We ran r2SCAN on ZnPd₁₂Y₄ in Im3̄m, cubic and found that its abs. cross section per particle volume (small sphere in water, 400–700 nm) is 12 μm²/μm³ and its abs. cross section per particle volume (small sphere in water, 700–1350 nm) is 2.7 μm²/μm³.

We ran r2SCAN on IrAlPdO₆ in P3̄1c, trigonal and found that its volume magnetization μ_0M is 0.26 T and its electron spin polarisation at ε_F is -71 %.

When TlCuS₂O₈ in P3̄, trigonal is calculated with r2SCAN, the calculated energy gap is 0.7 eV.

When Cr₃Ti₂Si in R3̄m, rhombohedral is calculated with r2SCAN, the hyperbolic window width is 0.00 eV and the average interband ε₂ between 800 and 2500 nm is 42.

We ran r2SCAN+rVV10 on Cs₂GeI₂Br₄ in I4/mmm, tetragonal and found that its 5p-projected electron count per Cs site in the occupied bands is 6.0, its occupied Cs 5p band centre relative to the VBM is -7.09 eV, its 4s-projected electron count per Ge site in the occupied bands is 1.3, its occupied Ge 4s band centre relative to the VBM is -8.83 eV, its 4p-projected electron count per Ge site in the occupied bands is 2.1 and its 5p-projected electron count per I site in the occupied bands is 5.3.

We ran r2SCAN on Sr2SnF8 in Cm and found that its V_zz at the Sr nucleus is -6.90 ×10²¹ V/m², its quadrupole asymmetry parameter for strontium is 0.39, its magnitude of C_Q(Sr) is 50.9 MHz, its highest nuclear quadrupole resonance frequency of strontium is 8.37 MHz, its V_zz at the Sn nucleus is 12.7 ×10²¹ V/m² and its quadrupole asymmetry parameter for tin is 0.10.

When NpBiAgS₄ in Imma, orthorhombic is calculated with r2SCAN+rVV10, the CBM effective mass is 8.30 m₀.

When CaInAl in Pnma is calculated with r2SCAN, the formation energy is -0.4 eV atom⁻¹.

When InPbRbCl₆ in P3̄1c, trigonal is calculated with r2SCAN+rVV10, the density of states effective mass for electrons is 2.0 m₀, the conduction band effective density of states N_c at 300 K is 7.4e+19 cm^-3, the energy difference between the first and second conduction bands is 0.00 eV, the hole mass is 18 m₀, the valence band DOS mass is 20 m₀ and the effective density of states for holes at T = 300 K is 2.2e+21 cm^-3.

We ran r2SCAN+rVV10 on La₅P₄O in I4, tetragonal (remark: metallic, and in good metals electrons carry most of the heat) and found that its K/G is 1.57, its longitudinal elastic wave velocity (v_l) is 4.89 km s⁻¹, its shear sound velocity is 2.87 km s⁻¹, its average sound speed v_avg is 3.18 km s⁻¹, its Debye temperature θ_D is 321 K and its minimal lattice thermal conductivity (k_min) is 0.68 W/m·K.

We ran r2SCAN on Sr2InSi2 in Cmmm and found that its magnitude of C_Q(In) is 139 MHz, its highest nuclear quadrupole resonance frequency of indium is 22.0 MHz, its V_zz at the Si nucleus is -2.43 ×10²¹ V/m² and its quadrupole asymmetry parameter for silicon is 0.44.

When NiKAsO₄ in R3̄, rhombohedral is calculated with r2SCAN+U, the G-modulus is 31.3 GPa, the modulus of elasticity is 81.6 GPa, the Poisson ratio (ν) is 0.30, the density is 3.81 g cm⁻³, the B is 68.7 GPa and the A_U is 0.95.

We ran r2SCAN on GaInMg₂Ba in I4mm, tetragonal and found that its abs. cross section per particle volume (small sphere in water, 400–700 nm) is 21 μm²/μm³ and its abs. cross section per particle volume (small sphere in water, 700–1350 nm) is 6.5 μm²/μm³.

When Pt₂MoMg in P4/mmm, tetragonal is calculated with r2SCAN, the average Mg Bader charge is 1.59 e, the average Mo Bader charge is 0.91 e and the average Pt Bader charge is -1.25 e.

We ran r2SCAN+SOC on InAgGeTe₄ in I4̄, tetragonal and found that its valence-band split-off energy is 0.72 eV, its valence-band spin splitting Δ_v is 0.00 meV, its spin-splitting parameter α of the valence band is 0.30 eV Å and its spin-splitting energy ΔE (CB) is 0.00 meV.

We ran r2SCAN on In₈Ir₄Sr in I4/mmm, tetragonal and found that its ε_2^inter(0.5 eV) is 95, its ε_2^inter(0.75 eV) is 57, its ε_2^inter(1 eV) is 33, its ε_2^inter(1.25 eV) is 18, its ε_2^inter(1.5 eV) is 12 and its ε_2^inter(2 eV) is 7.7.

We ran r2SCAN on PtCu5Au4 in P4/mmm and found that its density of states at the Fermi energy including spin-orbit interaction is 0.31 per eV per atom.

When Pd₃Sc₄Ge in R3̄m, rhombohedral is calculated with r2SCAN, the resistivity–mean free path product along the worst axis is 13.7 ×10⁻¹⁶ Ω m².

When CrSi2-type Sn₂Hf is calculated with r2SCAN, the CIE L* is 80, the CIELAB a* (+ red, − green) is 1, the yellowness (b*) is 0.00 and the chroma (C*_ab) is 1.

We ran r2SCAN+rVV10 shifted to the HSE06 gap on Sn₂Ba₃P₄ in P2₁/c, monoclinic and found that its calculated absorption onset energy minus bandgap is 0.22 eV, its photon energy hν at the 10 per micron onset of direct absorption is 2.04 eV, its absorption coefficient at 589 nm from direct transitions is 13 per μm and its ideal PCE at 0.5 μm absorber thickness (direct transitions only) is 24.8 %.

When C₈H₂₀Cl₂N₂O₃Pt in P1̄, triclinic is calculated with HSE06, the calculated minimum direct energy gap is 4.13 eV, the calculated E_gap with SO coupling is 4.09 eV and the calculated smallest same-k valence-to-conduction gap with SOC is 4.10 eV.

When Au₂AgCu in Pmm2, orthorhombic is calculated with HSE06, the calculated energy gap is 0.0 eV.

When CoSr₂O₂Cl₂ in I4/mmm, tetragonal is calculated with r2SCAN+U, the G-modulus is 39.1 GPa, the modulus of elasticity is 97.8 GPa, the Poisson ratio (ν) is 0.25, the density is 4.47 g cm⁻³, the B is 58.2 GPa and the A_U is 1.0.

When Sr₆N₃H₂Cl in P3̄m1, trigonal is calculated with r2SCAN shifted to the HSE06 gap, the ordinary refractive index at 589 nm is 2.28 and the index of refraction along c at a wavelength of 589 nm is 2.34.